trirutile-type nickel tantalate (001), d$_{slab}$ = 4.5 Å; PBEsol; electron affinity 7.88 eV
K2TlVSe4 in I-42m, (100) surface, 7.8 Å film; HSE06; electron affinity 3.64 eV
Na$_2$AuCoO$_4$ (010) in Amm2, d$_{slab}$ = 9.0 Å; HISS (remark: not the ground state); electron affinity 2.95 eV
ordered Mg$_{0.2}$Cd$_{0.2}$Zn$_{0.6}$Te (010) in Cm, d$_{slab}$ = 8.8 Å; WC; electron affinity 3.42 eV
Cs$_2$KInCl$_6$ (110) in Fm$\bar{3}$m, d$_{slab}$ = 7.7 Å; r²SCAN; electron affinity 2.61 eV
ordered Cd$_{0.8}$Zn$_{0.2}$S$_{0.2}$Te$_{0.8}$ (11$\bar{2}$0) in R3m, d$_{slab}$ = 4.4 Å; vdW-DF2; electron affinity 3.98 eV
CdSiN$_2$ (110) in I$\bar{4}$2d, d$_{slab}$ = 13.5 Å; HSE06; electron affinity 3.52 eV
Tl2Cu2ZrS4 in C2/m, (010) surface, 3.7 Å film; r²SCAN; electron affinity 4.20 eV
Cd3Zn2S2Te3 in Imm2, (100) surface, 6.4 Å film; r2SCAN+rVV10; electron affinity 3.93 eV
Ca2SnO4 in Pbam, (100) surface, 5.7 Å film; r²SCAN; electron affinity 3.45 eV
titanium orthosilicate (100) in P$\bar{4}$2$_1$m, d$_{slab}$ = 10.9 Å; optB86b-vdW+U; electron affinity 5.47 eV
CaMnCl4 in P2/m, No. 10, freestanding sheet, 2-layer; HSE06; electron affinity 2.90 eV